{"compound": "SiSiSi on Ir(111)", "method": "r2SCAN+rVV10//rev-vdW-DF2", "remark": "the same calculation in rev-vdW-DF2 missed its lab check; an adsorbate's atoms are at most weakly bonded to each other; some starts fell apart, so it may be short-lived", "ΔE_form (ref. SiH4(g) and H2(g)) [eV]": -4.72}
{"compound": "carbon substituted for silicon near the interface of SiO2 with the (1-100) face of 4H-SiC", "system": "1.1 Å into the 4H-SiC from interface 1, at a site bonded to 3 C + 1 O, Fermi level at the VBM of 4H-SiC, against graphite and Si", "method": "r2SCAN", "remark": "one site in one model; includes a wider rearrangement of the stack; its rebonding leaves an atom further out short of a bond; not checked against measurements", "defect formation energy E_f for q = +2 [eV]": 5.61}
{"compound": "adsorbed SiFCH3 on the Si-terminated (011) facet of PtSi (axes chosen so that b < a < c)", "method": "r2SCAN+rVV10//rev-vdW-DF2", "remark": "the same calculation in rev-vdW-DF2 missed its lab check", "formation energy (gas-phase reference states: CH4, SiH4, HF, H2) [eV]": -1.70}
{"compound": "single-atom H adsorbate on the Ru(10-11) facet", "method": "optB88-vdW//rev-vdW-DF2", "remark": "the same calculation in rev-vdW-DF2 missed its lab check", "formation energy referenced to gas-phase H2 [eV]": -0.61}